Crystal  Method  Remark  Γ_hop per path for step descent at 25 °C [s⁻¹]  Γ_hop per path for step descent at 100 °C [s⁻¹]  Γ_hop per path for step descent at 250 °C [s⁻¹]  Γ_hop per path for step descent at 400 °C [s⁻¹]
single Sn adatom at a densely packed step edge of Pt(100)  transition-state theory on PBEsol with r²SCAN+rVV10's prefactor  the same calculation in r2SCAN+rVV10 missed its lab check on barriers  7.8e-05  0.16  970  120000
Pt/Hf(0001) (single adatom, B step, triangular microfacet)  transition-state theory on r²SCAN+rVV10 with PBEsol's prefactor  this method missed its lab check on barriers; the slab's magnetism may be an artefact  1.4e-14  2.5e-09  0.0026  5.5
single Sb adatom at a densely packed step edge of Au(100)  transition-state theory on RPBE with r²SCAN+rVV10's prefactor  the same calculation in r2SCAN+rVV10 missed its lab check on barriers  1.7e-05  0.046  390  58000
isolated Mg adatom at the A step of stepped Ag(111) (square microfacet)  transition-state theory on PBEsol with r²SCAN+rVV10's prefactor  the same calculation in r2SCAN+rVV10 missed its lab check on barriers  1.4e+06  2.6e+07  7.2e+08  4.5e+09
a single Hf adatom at an A step (with a square microfacet) of Rh(111)  transition-state theory on r²SCAN+rVV10 with PBEsol's prefactor  this method missed its lab check on barriers; the slab's magnetism may be an artefact  5.1e-05  0.11  650  82000
isolated Pd adatom at the A step of stepped Al(111) (square microfacet)  transition-state theory on RPBE with r²SCAN+rVV10's prefactor  the same calculation in r2SCAN+rVV10 missed its lab check on barriers; the adatom is metastable, as it's lower once it enters or rearranges the surface  520  47000  7.9e+06  1.4e+08
isolated Pt adatom at the A step of stepped Pd(111) (square microfacet)  transition-state theory on r²SCAN+rVV10 with PBEsol's prefactor  this method missed its lab check on barriers; the adatom is metastable, as it's lower once it enters or rearranges the surface; the slab's magnetism may be an artefact  0.70  220  150000  5.6e+06
Ag/Ru(0001) (single adatom, B step, triangular microfacet)  transition-state theory on r²SCAN+rVV10 with PBEsol's prefactor  this method missed its lab check on barriers; the slab's magnetism may be an artefact  330  27000  4.2e+06  6.9e+07
a single Zn adatom at an A step (with a square microfacet) of Cu(111)  transition-state theory on PBEsol with r²SCAN+rVV10's prefactor  the same calculation in r2SCAN+rVV10 missed its lab check on barriers  2.6e+07  2.6e+08  3.5e+09  1.5e+10
a single Mn adatom at a B step (with a triangular microfacet) of Os(0001)  transition-state theory on RPBE with r²SCAN+rVV10's prefactor  the same calculation in r2SCAN+rVV10 missed its lab check on barriers  15000  680000  5.3e+07  5.9e+08